Computed values

Rb4RhO4 [C2/m, no. 12]
functional: DFT (r2SCAN)
average of the 4 shortest interatomic distances from the Rh site: 1.914 Å